First-principles data

Q: What does r2SCAN give for a (100)-oriented BaSiSr surface in Pnma (d_slab = 12.6 Å)?
A: The surface energy is 0.54 J/m2.

Q: What does HSE06 give for the (101) surface of Mg5Pt3 in I4/mcm (9.4 Å film) (remark: doubtful: it includes the strain energy of another functional's geometry)?
A: The surface energy is 1.07 J/m2.

Q: What does r²SCAN+rVV10 give for a (001)-oriented InMg₅Pt₆ surface in Immm (d_slab = 18.8 Å) (remark: doubtful: it includes the strain energy of another functional's geometry)?
A: The surface energy is 1.85 J/m2.

Task: estimate the r2SCAN result for a (101̄0)-oriented InRhY surface in P6̄2m (d_slab = 19.2 Å).
Answer: surface energy 1.33 J/m2

Q: What does r2SCAN give for the (010) surface of RuCo5Al6 in Cmmm (6.0 Å film)?
A: The surface energy is 2.62 J/m2.

Q: What does MACE-MPA-0 (machine-learned potential) give for the (100) surface of Tc2P3 in C2/m (5.1 Å film)?
A: The surface energy is 0.94 J/m2.

Task: estimate the HISS result for a (100)-oriented MoRhZr₆ surface in I4/mmm (d_slab = 11.6 Å) (remark: doubtful: it includes the strain energy of another functional's geometry).
Answer: surface energy 1.74 J/m2

Q: What does PBEsol give for a (110) slab of strontium pyrovanadate (Sr₂V₂O₇) in C2/m (d_slab = 11.8 Å)?
A: The surface energy is 0.51 J/m2.